DFT results

r²SCAN run on wurtzite MgTe, Na substitutional on Mg, on 1 of 18 sublattice sites finished: theoretical widest gap in the density of states around EF = 2.981 eV, theoretical ε(lowest unoccupied) − ε(highest occupied) = 0.000 eV; vs expt.: undoped MgTe (β, wurtzite, P63mc): band gap = 3.49 eV (direct)